DFT results

formula	symmetry	method	cell volume per atom [Å³ per atom]
tetragonal NbRhPt₁₄	P4/mmm	r2SCAN	15.3
hexagonal YRh₂Sn	P6₃/mmc	r2SCAN	19.4
Sr2MgAu3In4	P-4m2	r2SCAN	25.2
hexagonal Ca₂Pd₃Ag	P6₃/mmc	r2SCAN	19.5
hexagonal CaHfPt₂As₂	P6₃/mmc	r2SCAN	19.6
triclinic Y₁₃Ag₂	P1̄	r2SCAN	30.7
cubic Nd₄Bi₃	I4̄3d	r2SCAN+rVV10	32.0
La2Pd3AuSn2	P3m1	r2SCAN	22.6
K3GdP2	Ibam	r2SCAN+rVV10	34.4
tetragonal CaBi(AsO₄)₂	I4̄	r2SCAN	12.0
orthorhombic HfNi₆Al₆	Immm	r2SCAN	12.9
Ti4Ta2C3As3	C2/c	r2SCAN	13.6
LaZn2Al6	P4/mmm	r2SCAN	18.2
orthorhombic Mg₈InAl₂	Imm2	r2SCAN	21.7
triclinic Ag₂AuNpCl₈	P1̄	r2SCAN+U	27.7
tetragonal Y₅Ru₄Pt	P4/mmm	r2SCAN	19.8
trigonal Na₉O₂Br₃	P3̄m1	r2SCAN	21.8
monoclinic NaCd(CO₃)₂	C2/c	r2SCAN	12.2
MgTi2Al2	P4/mbm	r2SCAN	17.6
monoclinic Mg₄Pd₂Ga₅	P2/m	r2SCAN	17.5
orthorhombic Cu₂Si	Cmmm	r2SCAN	11.9
tetragonal TiTa₃Fe₄	P4/mmm	r2SCAN	14.1
NaGeO(AsO4)	C2/c	r2SCAN	11.1
monoclinic SrLaMnTiO₆	P2/c	r2SCAN+U	12.0
monoclinic Mo₂OF₈	C2/m	r2SCAN+U+rVV10	14.8
tetragonal Sr₂Ni₄GeP₃	P4̄m2	r2SCAN	15.7
rhombohedral Ir₂AgSn₄	R3̄m	r2SCAN	21.5
monoclinic InHS	C2/m	r2SCAN+rVV10	22.4
TlPmCdCl6	P-31c	r2SCAN+rVV10	31.0
AgMnH2Cl8	C2/m	r2SCAN+U+rVV10	21.6
monoclinic SrPdSn	P2₁/c	r2SCAN	26.7
ScPt4Zn3	I4/mmm	r2SCAN	14.9